DFT results

| compound | symmetry | case | method | remark | result |
|---|---|---|---|---|---|
| GeAsSe | No. 52 | - | HSE06+D3 | - | formation energy -0.2 eV atom⁻¹ |
| Sc3Ga5O12 | No. 230 | - | HSE06+D3 | - | formation energy -2.6 eV atom⁻¹ |
| Mg3MoN4 | Pmn21 | - | r2SCAN meta-GGA | - | density ρ 3.66 g/cm3; energy above the lowest-energy combination of other phases -79 meV/atom; crystal binding energy relative to isolated atoms 4.74 eV atom⁻¹ |
| (023) Hf4GaN2 surface | No. 63 | - | r2SCAN meta-GGA | - | work function Φ 3.5 eV |
| orthorhombic LaYO3 | No. 62 | - | r2SCAN meta-GGA | - | atomic volume 15 Å³ per atom |
| Hf3SnO8 | No. 1 | spin-unpolarized | r2SCAN meta-GGA | - | theoretical Eg (direct) 4.29 eV |
| Cd4Al6O13 | No. 217 | - | HSE06 hybrid DFT | - | theoretical bandgap 3.9 eV |
| HgCd4Se5 | No. 160 | - | r2SCAN+rVV10 | - | formation energy -0.6 eV atom⁻¹ |
| CdSnF6 | No. 148 | - | HSE06 hybrid DFT | - | κ_lat (a axis, 300 K, HSE06 BTE) 1.12 W m⁻¹ K⁻¹; HSE06 phonon thermal conductivity in the b direction at 300 K from Boltzmann transport theory 1.12 W m⁻¹ K⁻¹; κL along c at 300 K (HSE06, phonon BTE) 1.38 W m⁻¹ K⁻¹; Λ50 at 300 K (phonon BTE, HSE06) 4.2 nm; directionally averaged lattice thermal conductivity κL of the isotopically pure crystal at 300 K from the HSE06 phonon BTE 1.20 W m⁻¹ K⁻¹; four-phonon scattering rate normalized to the total rate for heat-carrying phonons at 300 K (BTE at the HSE06 level) 43.1 % |
| BaMg2Se3 | No. 63 | - | r2SCAN meta-GGA | - | optical dielectric constant 5.34 |
| Cu3V2O8 | P21/c | - | r2SCAN+U | without scattering by spins | κL along a at 300 K (BTE, r2SCAN+U) 6.82 W m⁻¹ K⁻¹; r2SCAN+U phonon thermal conductivity in the b direction at 300 K from the Boltzmann transport equation 7.42 W m⁻¹ K⁻¹; r²SCAN+U Boltzmann transport lattice thermal conductivity κ_lat along [001] at 300 K 4.23 W m⁻¹ K⁻¹; maximum directional κL at 300 K from the r2SCAN+U phonon Boltzmann transport equation 7.42 W m⁻¹ K⁻¹; average κL at 300 K without isotope scattering (r2SCAN+U, phonon BTE) 5.73 W m⁻¹ K⁻¹ |
| LiSc2Pt2 | No. 71 | - | r2SCAN meta-GGA | - | magnetic moment per atom 0.0 μ_B/atom |
| AuScS2 | No. 166 | - | r2SCAN meta-GGA | - | atomic volume 23 Å³ per atom |
| NiPd2Sn4 | C2/m | - | r2SCAN meta-GGA | - | magnetic moment per atom 0.0 μ_B/atom |
| CaZr(AsO4)2 | No. 119 | - | r2SCAN meta-GGA | - | atomic volume 12 Å³ per atom |
| YIn3S6 | No. 11 | element: S, site: S6 | the Bethe-Salpeter equation for an X-ray absorption spectrum (on r2SCAN's bands) | at one of S's 6 sites | X-ray absorption cross section at the first maximum of the sulfur K edge from the Bethe–Salpeter equation 0.17 Mb |